Computed values

## P21/c Hf0.5Zr0.5O2 co-doped with 3.12% La and 3.12% Gd on the cation sublattice, charge-compensated by vacancies on 1.56% of O sites, fully relaxed Hf15Zr15LaGdO63 supercell, one special quasi-random structure
DFT (LDA) results
remark: not checked against measurements
minimum pseudocubic lattice parameter: 5.089 Å
intermediate pseudocubic lattice parameter: 5.187 Å
longest cell edge in the pseudocubic setting: 5.246 Å

## charge-compensated Mg-doped tetragonal ZrO2 (P42/nmc) with Mg on 6.25% of cation sites and vacancies on 3.12% of O sites, Zr30Mg2O62 SQS supercell, one configuration, matched to the polar phase's (001) plane at -2% biaxial strain, own lowest-energy orientation
DFT-r2SCAN results
remark: not checked against measurements
minimum pseudocubic lattice parameter: 4.976 Å
intermediate pseudocubic lattice parameter: 5.152 Å
longest cell edge in the pseudocubic setting: 5.204 Å

## antipolar orthorhombic (Pbca) ZrO2 with Ga on 12.5% of the cation sites and F on 6.25% of the anion sites, stress-free, one quasi-random Zr28Ga4O60F4 cell
DFT-PBEsol results
remark: not checked against measurements
minimum pseudocubic lattice parameter: 5.012 Å
intermediate pseudocubic lattice parameter: 5.067 Å
longest cell edge in the pseudocubic setting: 5.234 Å

## antipolar orthorhombic (Pbca) ZrO2 with Y on 6.25% of the cation sites and Nb on 6.25% of the cation sites, stress-free, one quasi-random Zr28Y2Nb2O64 cell
DFT-r2SCAN results
remark: not checked against measurements
minimum pseudocubic lattice parameter: 5.053 Å
intermediate pseudocubic lattice parameter: 5.106 Å
longest cell edge in the pseudocubic setting: 5.272 Å

## ZrO2:Sr (Pca2₁, 3.12% cation-site substitution, 1.56% of O sites vacant for charge balance), Zr31SrO63 SQS supercell, one configuration, matched to the polar phase's (111) plane at -1% biaxial strain, own lowest-energy orientation
DFT (LDA) results
remark: not checked against measurements
minimum pseudocubic lattice parameter: 5.004 Å
intermediate pseudocubic lattice parameter: 5.036 Å
longest cell edge in the pseudocubic setting: 5.201 Å

## antipolar orthorhombic Pbca ZrO2 with a tin cation fraction of 25%, fully relaxed Zr24Sn8O64 supercell, one special quasi-random structure
DFT-r2SCAN results
remark: not checked against measurements
minimum pseudocubic lattice parameter: 5.037 Å
intermediate pseudocubic lattice parameter: 5.091 Å
longest cell edge in the pseudocubic setting: 5.249 Å

## monoclinic (P21/c) Hf0.5Zr0.5O2 with Sc on 6.25% of the cation sites and compensating vacancies on 1.56% of the O sites, clamped to the polar phase's (001) plane at +3% biaxial strain, in its own lowest orientation, one quasi-random Hf15Zr15Sc2O63 cell
r2SCAN+rVV10 results
remark: not checked against measurements
minimum pseudocubic lattice parameter: 5.095 Å
intermediate pseudocubic lattice parameter: 5.191 Å
longest cell edge in the pseudocubic setting: 5.398 Å

## t-ZrO2 (P42/nmc) with 3.12% N on the anion sites and 1.56% compensating O vacancies (per O site), epitaxially constrained to the polar phase's +2% biaxially strained (111) plane, in its own most stable orientation, Zr32O61N2 cell
DFT (LDA) results
remark: not checked against measurements; the tetragonal cell is distorted, and is tetragonal only on average
minimum pseudocubic lattice parameter: 5.076 Å
intermediate pseudocubic lattice parameter: 5.084 Å
longest cell edge in the pseudocubic setting: 5.156 Å

## vacancy-compensated Co-doped Hf0.5Zr0.5O2 in the antipolar Pbca structure, 6.25% Co on cation sites, 3.12% V_O on O sites, fully relaxed Hf15Zr15Co2O62 supercell, one special quasi-random structure
r2SCAN+rVV10 results
remark: not checked against measurements
minimum pseudocubic lattice parameter: 5.002 Å
intermediate pseudocubic lattice parameter: 5.083 Å
longest cell edge in the pseudocubic setting: 5.227 Å

## charge-compensated Al-doped tetragonal ZrO2 (P42/nmc) with Al on 6.25% of cation sites and vacancies on 1.56% of O sites, Zr30Al2O63 SQS supercell, one configuration, matched to the polar phase's (111) plane at +1% biaxial strain, own lowest-energy orientation
DFT-r2SCAN results
remark: not checked against measurements
minimum pseudocubic lattice parameter: 5.088 Å
intermediate pseudocubic lattice parameter: 5.092 Å
longest cell edge in the pseudocubic setting: 5.239 Å

## HfO2:Al (12.5 cat%) in the monoclinic P21/c phase with compensating V_O on 3.12% of sites, Hf28Al4O62 SQS supercell, one configuration, matched to the polar phase's (111) plane at +2% biaxial strain, own lowest-energy orientation
DFT (LDA) results
remark: not checked against measurements; the monoclinic phase is strongly distorted
minimum pseudocubic lattice parameter: 5.008 Å
intermediate pseudocubic lattice parameter: 5.093 Å
longest cell edge in the pseudocubic setting: 5.373 Å

## vacancy-compensated Ga-doped ZrO2 in the antipolar Pbca structure, 12.5% Ga on cation sites, 3.12% V_O on O sites, fully relaxed Zr28Ga4O62 supercell, one special quasi-random structure
r2SCAN+rVV10 results
remark: not checked against measurements
minimum pseudocubic lattice parameter: 5.016 Å
intermediate pseudocubic lattice parameter: 5.066 Å
longest cell edge in the pseudocubic setting: 5.211 Å

## Hf0.5Zr0.5O2 in the tetragonal P42/nmc structure with Nb replacing 6.25% of the cations and N replacing 3.12% of the anions, fully relaxed Hf15Zr15Nb2O62N2 supercell, one special quasi-random structure
DFT (LDA) results
remark: not checked against measurements
minimum pseudocubic lattice parameter: 5.014 Å
intermediate pseudocubic lattice parameter: 5.017 Å
longest cell edge in the pseudocubic setting: 5.110 Å

## HfO2:Mn (6.25 cat%) in the monoclinic P21/c phase with compensating V_O on 3.12% of sites, fully relaxed Hf30Mn2O62 supercell, one special quasi-random structure
DFT-HSE06 results
remark: not checked against measurements
minimum pseudocubic lattice parameter: 5.135 Å
intermediate pseudocubic lattice parameter: 5.156 Å
longest cell edge in the pseudocubic setting: 5.304 Å

## HfO2:In (18.8 cat%) in the monoclinic P21/c phase with compensating V_O on 4.69% of sites, fully relaxed Hf26In6O61 supercell, one special quasi-random structure
DFT (LDA) results
remark: not checked against measurements
minimum pseudocubic lattice parameter: 5.101 Å
intermediate pseudocubic lattice parameter: 5.123 Å
longest cell edge in the pseudocubic setting: 5.249 Å

## t-ZrO2 (space group P42/nmc) with 12.5% V on the cation sublattice and 3.12% compensating cation vacancies per cation site, fully relaxed Zr27V4O64 supercell, one special quasi-random structure
DFT-HSE06 results
remark: not checked against measurements; the tetragonal cell is distorted, and is tetragonal only on average
minimum pseudocubic lattice parameter: 5.063 Å
intermediate pseudocubic lattice parameter: 5.068 Å
longest cell edge in the pseudocubic setting: 5.269 Å

## ZrO2:Ca (6.25 cat%) in the monoclinic P21/c phase with compensating V_O on 3.12% of sites, Zr30Ca2O62 SQS supercell, one configuration, matched to the polar phase's (001) plane at -2% biaxial strain, own lowest-energy orientation
DFT-r2SCAN results
remark: not checked against measurements
minimum pseudocubic lattice parameter: 4.999 Å
intermediate pseudocubic lattice parameter: 5.134 Å
longest cell edge in the pseudocubic setting: 5.452 Å

## Hf0.5Zr0.5O2:La (Pca2₁, 6.25% cation-site substitution, 1.56% of O sites vacant for charge balance), Hf15Zr15La2O63 SQS supercell, one configuration, matched to the polar phase's (111) plane at -2% biaxial strain, own lowest-energy orientation
DFT (LDA) results
remark: not checked against measurements
minimum pseudocubic lattice parameter: 4.990 Å
intermediate pseudocubic lattice parameter: 5.041 Å
longest cell edge in the pseudocubic setting: 5.176 Å

## antipolar orthorhombic (Pbca) Hf0.5Zr0.5O2, clamped to the polar phase's (111) plane at 0% biaxial strain, in its own lowest orientation, one quasi-random Hf16Zr16O64 cell
DFT-PBEsol results
remark: not checked against measurements
minimum pseudocubic lattice parameter: 5.017 Å
intermediate pseudocubic lattice parameter: 5.058 Å
longest cell edge in the pseudocubic setting: 5.236 Å

## vacancy-compensated antipolar Pbca-ZrO2 (6.25 cation% Ga, 6.25 cation% Sc, 3.12% of O sites vacant), fully relaxed Zr28Ga2Sc2O62 supercell, one special quasi-random structure
DFT-PBEsol results
remark: not checked against measurements
minimum pseudocubic lattice parameter: 5.030 Å
intermediate pseudocubic lattice parameter: 5.065 Å
longest cell edge in the pseudocubic setting: 5.201 Å

## charge-compensated Dy-doped tetragonal HfO2 (P42/nmc) with Dy on 18.8% of cation sites and vacancies on 4.69% of O sites, fully relaxed Hf26Dy6O61 supercell, one special quasi-random structure
DFT-HSE06 results
remark: not checked against measurements; the tetragonal cell is distorted, and is tetragonal only on average; nearer to cubic than to tetragonal
minimum pseudocubic lattice parameter: 5.126 Å
intermediate pseudocubic lattice parameter: 5.134 Å
longest cell edge in the pseudocubic setting: 5.158 Å

## HfO2:Al (6.25 cat%) in the monoclinic P21/c phase with compensating V_O on 1.56% of sites, Hf30Al2O63 SQS supercell, one configuration, matched to the polar phase's (111) plane at -1% biaxial strain, own lowest-energy orientation
DFT-PBEsol results
remark: not checked against measurements; the monoclinic phase is strongly distorted
minimum pseudocubic lattice parameter: 5.027 Å
intermediate pseudocubic lattice parameter: 5.116 Å
longest cell edge in the pseudocubic setting: 5.328 Å

## charge-compensated Sr-doped tetragonal Hf0.5Zr0.5O2 (P42/nmc) with Sr on 9.38% of cation sites and vacancies on 4.69% of O sites, fully relaxed Zr15Hf14Sr3O61 supercell, one special quasi-random structure
DFT-r2SCAN results
remark: not checked against measurements; the tetragonal cell is distorted, and is tetragonal only on average; nearer to cubic than to tetragonal
minimum pseudocubic lattice parameter: 5.138 Å
intermediate pseudocubic lattice parameter: 5.154 Å
longest cell edge in the pseudocubic setting: 5.166 Å

## antipolar orthorhombic (Pbca) HfO2 with Ba on 3.12% of the cation sites and compensating vacancies on 1.56% of the O sites, clamped to the polar phase's (111) plane at +3% biaxial strain, in its own lowest orientation, one quasi-random Hf31BaO63 cell
DFT-r2SCAN results
remark: not checked against measurements
minimum pseudocubic lattice parameter: 5.102 Å
intermediate pseudocubic lattice parameter: 5.149 Å
longest cell edge in the pseudocubic setting: 5.322 Å

## HfO2 in the polar orthorhombic Pca2_1 phase, coherent with the (001) plane of the polar phase at +1% biaxial strain, in its own most stable orientation
DFT-PBEsol results
remark: not checked against measurements
minimum pseudocubic lattice parameter: 4.990 Å
intermediate pseudocubic lattice parameter: 5.068 Å
longest cell edge in the pseudocubic setting: 5.281 Å

## antipolar orthorhombic (Pbca) Hf0.5Zr0.5O2 with Al on 6.25% of the cation sites and compensating vacancies on 1.56% of the O sites, clamped to the polar phase's (001) plane at +3% biaxial strain, in its own lowest orientation, one quasi-random Hf15Zr15Al2O63 cell
DFT-PBEsol results
remark: not checked against measurements
minimum pseudocubic lattice parameter: 4.871 Å
intermediate pseudocubic lattice parameter: 5.165 Å
longest cell edge in the pseudocubic setting: 5.387 Å

## P42/nmc-phase ZrO2 with 3.12% O-site vacancies left uncompensated, epitaxially constrained to the polar phase's -2% biaxially strained (001) plane, in its own most stable orientation, Zr32O62 cell
DFT (LDA) results
remark: not checked against measurements
minimum pseudocubic lattice parameter: 4.917 Å
intermediate pseudocubic lattice parameter: 5.058 Å
longest cell edge in the pseudocubic setting: 5.108 Å

## charge-compensated Lu-doped tetragonal HfO2 (P42/nmc) with Lu on 6.25% of cation sites and vacancies on 1.56% of O sites, fully relaxed Hf30Lu2O63 supercell, one special quasi-random structure
DFT-PBEsol results
remark: not checked against measurements
minimum pseudocubic lattice parameter: 5.057 Å
intermediate pseudocubic lattice parameter: 5.062 Å
longest cell edge in the pseudocubic setting: 5.143 Å

## tetragonal (P42/nmc) Hf0.5Zr0.5O2 co-doped with 9.38 at.% Ga and 9.38 at.% V (cation basis), fully relaxed Hf13Zr13Ga3V3O64 supercell, one special quasi-random structure
DFT-PBEsol results
remark: not checked against measurements; the tetragonal cell is distorted, and is tetragonal only on average
minimum pseudocubic lattice parameter: 5.019 Å
intermediate pseudocubic lattice parameter: 5.043 Å
longest cell edge in the pseudocubic setting: 5.256 Å

## charge-compensated Gd-doped tetragonal HfO2 (P42/nmc) with Gd on 6.25% of cation sites and vacancies on 1.56% of O sites, Hf30Gd2O63 SQS supercell, one configuration, matched to the polar phase's (111) plane at 0% biaxial strain, own lowest-energy orientation
DFT-r2SCAN results
remark: not checked against measurements; the tetragonal cell is distorted, and is tetragonal only on average
minimum pseudocubic lattice parameter: 5.093 Å
intermediate pseudocubic lattice parameter: 5.102 Å
longest cell edge in the pseudocubic setting: 5.219 Å

## non-polar Pbcn phase of HfO2 with 3.12% of the cations replaced by Ca and 1.56% of the O sites vacant for charge compensation, Hf31CaO63 SQS supercell, one configuration, matched to the polar phase's (001) plane at -2% biaxial strain, own lowest-energy orientation
DFT-PBEsol results
remark: not checked against measurements
minimum pseudocubic lattice parameter: 4.921 Å
intermediate pseudocubic lattice parameter: 5.128 Å
longest cell edge in the pseudocubic setting: 5.708 Å

## ZrO2:Gd (Pca2₁, 6.25% cation-site substitution, 1.56% of O sites vacant for charge balance), Zr30Gd2O63 SQS supercell, one configuration, matched to the polar phase's (001) plane at -2% biaxial strain, own lowest-energy orientation
DFT-r2SCAN results
remark: not checked against measurements
minimum pseudocubic lattice parameter: 4.997 Å
intermediate pseudocubic lattice parameter: 5.186 Å
longest cell edge in the pseudocubic setting: 5.321 Å